First-principles data

BEEF-vdW predicts that Ca4Cd4SiGe3 (I4mm) (remark: doubtful: it includes the strain energy of another functional's geometry) has an energy of mixing from CaCdGe and CaCdSi in the P4/nmm structure of 0.610 meV/atom.